Crystal	Space group	Theory	Remark	Result	expt.
2H-YCuO₂	-	DFT (PBE)	-	calculated band-gap energy 2.6 eV	YCuO2 (phase not stated): optical gap 3.5 eV
Sr₂TiTaO₆	I4/m	DFT (PBE)	doubtful	average volume per atom 13 Å³ per atom	-